aqueous [Co(HO2)(H2O)5]⁺ (octahedral, quartet, ligand bound by 1 O, protonated at O; ligand, in any protonation state: peroxide) was studied in B3LYP-D4/C-PCM with no outer waters, where its Co–O(ligand) bond length equals 1.951 Å, its shortest Co–OH2 bond length equals 2.138 Å and its largest Co–O_w bond distance equals 2.191 Å.
Within DFT-PBEsol, C at the Σ3 (112) symmetric tilt boundary with a [1-10] tilt axis in fcc copper (solute coverage of 1.6 nm⁻²) (remark: the same calculation in r2SCAN missed its lab check) is found to have a strongest-binding-site segregation energy, relative to the most stable site in bulk Cu (negative if bound) of -0.61 eV.
Within CCSD(T)//ωB97X-D3(BJ), the gas-phase dissociative ionization e⁻ + TeEt2 → TeEt + C2H5⁺ + 2 e⁻ (remark: not checked against measurements) is found to have a reaction threshold energy from thermochemistry at 0 K of 10.24 eV.
Within rev-vdW-DF2, the dissociation of adsorbed CCHCH2CCCH2CH2CHO into adsorbed CCHCH2CCCH2CH2CO and H on Ir(211) is found to have a transition-state C–H bond length for the bond being broken of 1.41 Å, a ν_imag of the transition state (magnitude, slab frozen) of 584 cm^-1, a net atomic Bader charges summed over the adsorbate in the transition state of -0.88 e and a ZPE(TS) − ZPE(reactant state) of -0.12 eV.